Simulation summary

Tl₆TaVS₈ [P4̄3m, #215] by r²SCAN → net magnetic moment 0.0 μB/atom
Fe₂O₃ [P6/mmm, #191] by GGA-PBE → largest atomic moment 2.75 μB, magnetisation 0.10 T, size of the spin polarisation at Fermi level 86 %, lead of parallel spins over the best other order -291 meV per magnetic atom; vs lab value: Fe2O3 (α, corundum, R-3c): ordered moment = 5 μB (for Fe, approximate, neutron diffraction); Fe2O3 (γ, spinel, Fd-3m): saturation magnetisation = 0.52 T (293 K)